Computed values

mBEEF predicts that tetragonal strontium platinum phosphide SrPt<sub>2</sub>P<sub>2</sub> (I4/mmm) has an average volume per atom of 17.7 Å³ per atom.
r2SCAN predicts that orthorhombic intermetallic ScPb (Pnma) has a formation enthalpy of -0.44 eV per atom.
HSE06+D3 predicts that orthorhombic titanium dichloride (Fmm2) ((010) in-plane biaxial strain of -0.5%) has an a of 3.205 Å, a lattice constant b of 12.83 Å, a lattice constant c of 5.540 Å, a mass density of 3.462 g/cc, a nearest-neighbor distance averaged over all atoms of 2.429 Å and a shortest Ti–neighbor distance in the first coordination shell of 2.429 Å. In the lab, unstrained TiCl2 (P-3m1) shows a density of 3.13 g/cm³ (298 K).
GAM predicts that monoclinic NaZrPO<sub>5</sub> (C2/c) ((001) in-plane biaxial strain of +3.6%) (remark: doubtful) has an electron effective mass of 1.79 m0.